According to DFT-r2SCAN, Ru (Fm-3m) (in biaxial tension in (111), equal strains in the plane, free along its normal) (remark: run without spin, though a magnetic state lies lower at the highest stress; past the first instability in r2SCAN) has an in-plane Cauchy stress (σ1 + σ2)/2 under 4% biaxial strain of 24.3 GPa, an in-plane Cauchy stress (σ1 + σ2)/2 under 6% biaxial strain of 32.3 GPa, an in-plane Cauchy stress (σ1 + σ2)/2 under 8% biaxial strain of 38.0 GPa, an in-plane Cauchy stress (σ1 + σ2)/2 under 10% biaxial strain of 41.9 GPa, an in-plane Cauchy stress (σ1 + σ2)/2 under 12% biaxial strain of 44.0 GPa and an in-plane Cauchy stress (σ1 + σ2)/2 under 14% biaxial strain of 44.3 GPa. According to RPBE, LiTaO3 (R3c) (LiNbO3-type structure, in biaxial tension in (0001), equal strains in the plane, free along its normal) (remark: the structure may change to another form before the highest stress; past the first instability in r2SCAN) has an in-plane Cauchy stress (σ1 + σ2)/2 under 24% biaxial strain of 19.5 GPa. According to DFT-PBEsol, SiC (F-43m) ((100) biaxial tension, equal in-plane strains, zero out-of-plane normal stress) has an in-plane Cauchy stress (σ1 + σ2)/2 under 24% biaxial strain of 49.8 GPa, an in-plane Cauchy stress (σ1 + σ2)/2 under 26% biaxial strain of 50.7 GPa and an in-plane Cauchy stress (σ1 + σ2)/2 under 28% biaxial strain of 48.8 GPa. According to DFT-PBEsol, WC (P-6m2) (WC-type structure, in biaxial tension in (0001), equal strains in the plane, free along its normal) (remark: past the first instability in r2SCAN) has an in-plane Cauchy stress (σ1 + σ2)/2 under 16% biaxial strain of 70.9 GPa, an in-plane Cauchy stress (σ1 + σ2)/2 under 18% biaxial strain of 72.3 GPa, an in-plane Cauchy stress (σ1 + σ2)/2 under 20% biaxial strain of 72.2 GPa and an in-plane Cauchy stress (σ1 + σ2)/2 under 22% biaxial strain of 68.9 GPa.